BLYP predicts that Ta5WC6 (C222, No. 21) (remark: doubtful: it includes the strain energy of another functional's geometry) has an E_form of -0.24 eV/atom.
PBEsol gives InAlGa2As3Sb (Cm, No. 8) ((100) in-plane biaxial strain of +2%) a softest optical mode frequency at q = 0 (negative if unstable) of 61.83 1/cm.
r2SCAN predicts that La6Cu3Ni (Amm2) (+1% uniaxial strain along [010]) has a unit cell dimension a of 5.119 Å, a lattice parameter b of 5.197 Å, a lattice parameter c of 20.18 Å, a ρ of 6.700 g/cm³, a nearest-neighbor distance averaged over all atoms of 3.063 Å and a shortest Ni–neighbor distance in the first coordination shell of 3.004 Å.
PBEsol gives Ga3P2As (Pmn2_1, No. 31) (remark: without LO-TO splitting) a highest Γ-point phonon frequency of 379 1/cm.
r2SCAN gives CdBeGeS2O2 (C2, No. 5) a hole eff. mass (directional harmonic avg.) of 0.736 m0, a maximum phonon frequency at Γ (simulation cell) of 808.8 1/cm and an energy of mixing ΔE_mix (reference states: BeCdGeO4 and BeCdGeS4, both in space group I-4) of 39.09 meV atom⁻¹.
LDA gives Ge2STeSe2 (Cm, No. 8) (at the lattice parameters of Si2STeSe2) (remark: without LO-TO splitting) a highest Γ-point phonon frequency of 397 1/cm.
PET-MAD-S 1.6 (machine-learned potential) gives W6MoSn (Pm-3) (remark: without LO-TO splitting) a highest Γ-point phonon frequency of 211 1/cm.
BEEF-vdW gives V5MoN6 (P-62m) a V/N of 8.9 Å³ per atom.
optB86b-vdW predicts that SnPtS2Se2 (P-6m2) has a bulk modulus B of 49 GPa.
PBEsol gives InAsS (P2_1/m, No. 11) a bulk modulus B of 61 GPa.
PBEsol+SOC gives Co3NbTi4 (P4/mmm, No. 123) a density of states N(E) averaged over approximately EF ± 0.2 eV of 1.046 states/eV per atom, a largest on-site spin moment of 0.908 Bohr magnetons and a maximum absolute site-resolved orbital moment m_orb of 0.033 Bohr magnetons.
r2SCAN predicts that TiCs2I6 (Fm-3m, No. 225) has a softest optical mode frequency at q = 0 (negative if unstable) of 21.83 1/cm.
OFR2 predicts that V2NbC2 (R-3m, No. 166) has a V/N of 11.0 Å³ per atom.
When MoSe2 (P63/mmc) is measured, the cohesive energy is 4.55 eV per atom (heats of formation). AFQMC gives 3R-MoSe2 an E_coh of 4.859 eV/atom.
r2SCAN predicts that orthorhombic WP (+2% biaxial (010) strain at constant perpendicular cell length) has a softest optical mode frequency at q = 0 (negative if unstable) of 109.2 1/cm.
SevenNet-0 (machine-learned potential) predicts that InSnSb (P3m1) (+0.75% uniaxial strain along [0001]) (remark: without LO-TO splitting) has a highest Γ-point phonon frequency of 103 1/cm.